{"formula": "BeLiBO3", "sg": "P-1", "xc": "r²SCAN+rVV10", "E_f [eV per atom]": -2.72}